Simulation summary

r²SCAN run on InGaZnO4 in the amorphous phase, O atom (bonded to 2 Ga and 1 Zn; 1.90 Å from the defect) at interstitial H (charge -1; as a hydroxyl; nearest metals Ga at 2.3 Å, Ga at 2.4 Å, Ga at 2.7 Å, Zn at 2.7 Å and Zn at 2.7 Å) (remark: such values missed their lab check; a learned potential made the glass; the structure isn't a minimum in HSE06; it may ionize in a larger cell; metals trap two of the electrons, and in HSE06 such forms are almost never as stable as charge +1; includes a lasting rearrangement of the glass; the sign means little, as η is near 1) finished: ¹⁷O NMR quadrupolar coupling parameter C_Q = 4.99 MHz, electric-field-gradient (EFG) asymmetry η = 0.93